DFT results

a Si vacancy near the interface of nitrided SiO2 on the polar faces of 4H-SiC (3.8 Å into the 4H-SiC from interface 2, the C face, (000-1), of 4H-SiC against nitrided SiO2, at a site bonded to 4 C) was studied in HSE06 (remark: one site in one model; the defect moves or rebonds away from this site; its rebonding leaves an atom further out short of a bond; this method missed its lab check), where its transition level above valence band of 4H-SiC (+2/+1) equals 1.22 eV, its transition level below conduction band of 4H-SiC (+2/+1) equals 1.92 eV, its transition level above valence band of amorphous SiO2 (+2/+1) equals 3.53 eV, its transition level below conduction band of amorphous SiO2 (+2/+1) equals 3.94 eV, its transition level above valence band of 4H-SiC (+1/-1) equals 2.09 eV and its transition level below conduction band of 4H-SiC (+1/-1) equals 1.05 eV.